DFT results

r2SCAN+rVV10 run on Rb2NaIn3Br6 (C2/m) finished: computed direct band gap = 2.82 eV